Calculated properties

When Y6Fe16Al7 in Fm-3m is calculated with PBE, the largest single-site spin moment (m<sub>max</sub>) is 1.820 μB.
We ran r2SCAN on RbMn3TaO9 in P-6c2 and found that its largest single-site spin moment (m<sub>max</sub>) is 2.870 μB.
When Mn3FeF8 in P-4 is calculated with r2SCAN, the largest single-site spin moment (m<sub>max</sub>) is 4.650 μB.
We ran PBE on TiCrCuSe<sub>4</sub> in Ima2, No. 46 and found that its largest single-site spin moment (m<sub>max</sub>) is 2.801 μB.
We ran revPBE on CeB6 in Pm-3m and found that its largest single-site spin moment (m<sub>max</sub>) is 0.585 μB. In experiments on it, the ordered moment is 0.7 μB (CaB6 type, for Ce, 1.3 K).
We ran PBE+U on Mg2CoGe2O7 in P-421m and found that its largest single-site spin moment (m<sub>max</sub>) is 2.700 μB.
When CeO (cerium monoxide) in R3m, No. 160 (at p = 9 GPa) is calculated with PBE+D3(BJ) (remark: not the ground state), the largest single-site spin moment (m<sub>max</sub>) is 0.561 μB.
When NbCrCN in R3m, No. 160 is calculated with PBEsol (remark: doubtful), the largest single-site spin moment (m<sub>max</sub>) is 1.649 μB.
We ran PBEsol on CuNa<sub>2</sub>F<sub>4</sub> in P2<sub>1</sub>/c, No. 14 and found that its largest single-site spin moment (m<sub>max</sub>) is 0.694 μB.
When Co<sub>4</sub>B<sub>6</sub>O<sub>13</sub> in I-43m, No. 217 is calculated with PBE+U, the largest single-site spin moment (m<sub>max</sub>) is 2.700 μB.
When LiVCl4 in I41md is calculated with revPBE, the largest single-site spin moment (m<sub>max</sub>) is 1.823 μB.
When V<sub>2</sub>CdP<sub>4</sub>O<sub>14</sub> in P-1, No. 2 is calculated with PBE+U, the largest single-site spin moment (m<sub>max</sub>) is 1.910 μB.
We ran HSE06 on NiNb2O6 in P42/mnm and found that its largest single-site spin moment (m<sub>max</sub>) is 1.713 μB.
When Cu<sub>3</sub>TiO<sub>4</sub> in P2/m, No. 10 is calculated with LDA+U, the largest single-site spin moment (m<sub>max</sub>) is 0.684 μB.
We ran PBE on Cu<sub>2</sub>FeWSb<sub>2</sub> in P4mm, No. 99 (uniaxial strain ∥ [110]: +4.5%, transverse dimensions constant) and found that its largest single-site spin moment (m<sub>max</sub>) is 2.175 μB.
We ran PBEsol on VPbO<sub>3</sub> in P4mm, No. 99 ((001) in-plane biaxial strain of +2.25%, no out-of-plane cell relaxation) and found that its largest single-site spin moment (m<sub>max</sub>) is 0.909 μB, its strain energy is 9.767 meV atom⁻¹ and its average in-plane stress (tensile positive) is 5.389 GPa.